compound, functional, closest Sc(ads)–Al(surf) contact [Å], nearest-neighbor distance from adsorbate Sc to surface Sc [Å], closest I(ads)–Sc(surf) contact [Å], internal Sc-I bond length of the adsorbate [Å]
ScI adsorbed on Al/Sc-terminated Al3Sc(111), rev-vdW-DF2, 2.73, 3.57, 3.07, 2.78